Computed values

| compound | symmetry | method | remark | transverse speed of sound in a polycrystal [km/s] | elastic Debye temperature [K] |
|---|---|---|---|---|---|
| trigonal ordered Hf0.25Zr0.75Mn2 | P3m1 | SevenNet-0 (machine-learned potential) | - | 1.493 | 208.2 |
| PtCoCuNi5 | I212121 | PET-OMat-S (machine-learned potential) | - | 2.738 | 403.4 |
| YIn3Ga3AlN8 | Pm | PET-MAD-S 1.6+D3(BJ) (machine-learned potential) | - | 3.291 | 461.4 |
| monoclinic ordered CuIn0.25Ga0.25Al0.5O2 | P2/m | MACE-MPA-0+D3(BJ) (machine-learned potential) | - | 3.134 | 466.3 |
| monoclinic Mn3Fe2Pt3Ni4 | Pm | PET-OMat-S (machine-learned potential) | not the ground state | 2.938 | 421.0 |
| Mg5CdSe4S2 | Cm | MACE-MPA-0 (machine-learned potential) | - | 2.282 | 256.5 |
| monoclinic ordered Cd0.5Hg0.5ZnPBr0.5Cl0.5 | Cm | PET-OMAD-S (machine-learned potential) | - | 1.633 | 186.1 |
| monoclinic Zn3Cd2HgS6 | Pm | Stillinger-Weber (force field) | - | 2.413 | 286.5 |
| tetragonal ordered CaMo0.5W0.5O4 | I-4 | DFT-LDA | - | 2.429 | 353.2 |
| tetragonal FeCoPt6Ni4 | I4/mmm | EAM (force field) | - | 1.860 | 267.9 |
| cubic Sc4CN3 | Pm-3m | MACE-MPA-0 (machine-learned potential) | - | 5.685 | 815.9 |
| MgCd2ZnTeSe3 | P1 | MACE-MPA-0 (machine-learned potential) | - | 1.835 | 198.9 |
| orthorhombic Mg3Cu2Ag3 | C222 | EAM (force field) | doubtful: it relaxed to a cell whose proportions differ from the given one's by over 8% | 1.919 | 247.6 |
| monoclinic ordered Cs2Te2.5Se0.5 | Cm | MACE-MPA-0 (machine-learned potential) | doubtful: it relaxed to a cell whose proportions differ from the given one's by over 8% | 1.084 | 98.55 |
| monoclinic SnGeSi4O12 | C2 | MACE-MPA-0 (machine-learned potential) | - | 3.168 | 427.6 |
| tetragonal ordered Ta0.5Nb1.5CN | I4/mmm | PET-OMAD-S (machine-learned potential) | - | 3.979 | 598.3 |